Calculated properties

zinc-blende ZnS in F-43m by r2SCAN → lattice constant a 5.387 Å, density ρ 4.139 g/cc, ⟨dNN⟩ 2.333 Å, average distance between S and its 4 nearest neighbours 2.333 Å; vs measured: a = 5.41 Å (cubic, 300 K), density 4 g/cm³ (sphalerite, specific gravity)
Ga4SnAs2Se in #121 by HSE06 → formation energy per atom -0.4 eV atom⁻¹
Pd2In3 in #164, under uniaxial strain of +2% in the [11-20] direction by LDA → mean density of states in a window of roughly ±0.2 eV centred on EF 0.294 states/eV per atom, ΔE vs. the undeformed cell 2.382 meV/atom, stress along the uniaxial loading direction (positive for tension) 1.981 GPa
Al4PAs2Sb in I-42m by HISS+SOC → computed E_gap 2.0 eV